DFT results

Q: What does r2SCAN meta-GGA give for Zr$_{2}$Ti$_{3}$RuN$_{6}$ (C2/m)?
A: The DOS near E$_{F}$ (about ±0.4 eV) is 0.535 states/eV per atom.

Task: estimate the N12 result for Sr$_{4}$YSe$_{5}$ (I4/m).
Answer: DOS near E$_{F}$ (about ±0.4 eV) 0.266 states/eV per atom

Task: estimate the rVV10 result for a neutral Pt-on-Se antisite (site 5 of 6) in HfZrPtSe6 (P3m1) (36-atom cell).
Answer: DOS near E$_{F}$ (about ±0.4 eV) 0.106 states/eV per atom

Q: What does r2SCAN meta-GGA give for a Pd substitutional on Cu (Pd$_{Cu}$) in Cu$_{2}$Al$_{3}$ (P$\bar{3}$m1) (1 in 12)?
A: The DOS near E$_{F}$ (about ±0.4 eV) is 0.237 states/eV per atom.